BaGa2H2 (space group P-3m1); r2SCAN; DOS near EF (about ±0.4 eV) 0.053 states/eV per atom
GeSi9C2 (space group Cm); optB88-vdW; DOS near EF (about ±0.4 eV) 0.104 states/eV per atom
Fe-Co-Ni compound Fe3Co2Ni (space group P4/mmm, No. 123), Cu substituting for Ni (CuNi), site fraction 1/4; PBE; DOS near EF (about ±0.4 eV) 0.938 states/eV per atom; DOS spin polarization near EF -67.89 %; net μ_spin per cell 49.57 μ_B; largest on-site spin moment 2.793 μ_B
Ta-Ag compound Ta2Ag (space group Cmmm, No. 65), neutral Ta-on-Ag antisite defect (TaAg), periodic cell with 36 atoms; r2SCAN; DOS near EF (about ±0.4 eV) 0.844 states/eV per atom